First-principles data

At the r²SCAN+rVV10 level, the reaction HfCp2Me2 → C12H15Hf* + H* (by C-H scission; HfCp2Me2 = bis(cyclopentadienyl)dimethylhafnium) at a full inhibitor layer of 3-hexyne (bound by hexyne → C6H9* + ½ H2; 3.2 per nm²) on Ru (0001), bare (supercell area of 1.57 nm²) (remark: the inhibitors move aside, over an unknown barrier) shows a Bader partial charge on the reacting Ru atom in the transition-state structure of 0.11 e, a Bader partial charge on the reacting C atom in the transition-state structure of -0.27 e and a Bader partial charge on the reacting H atom in the transition-state structure of 0.01 e.